| formula | space group | system | theory | remark | result |
|---|---|---|---|---|---|
| tetragonal Li$_2$SeO$_4$ (lithium selenate) | No. 91 | - | DFT (PBEsol) | - | low-frequency dielectric constant 10.1 |
| RbWCl6 | R-3m | (11-20) surface, 4.7 Å film | DFT (PBEsol) | - | E$_{surf}$ 0.04 J m-2 |
| SnCdSe2 | R3m | - | HSE06+D3 | doubtful: two programs disagree under rev-vdW-DF2 | a-axis length 4.186 angstrom; lattice constant c 24.34 angstrom |
| Hf2TiO6 | P42/mnm | - | HLE17 | - | reciprocal of the direction-averaged inverse hole effective mass 2.476 m₀ |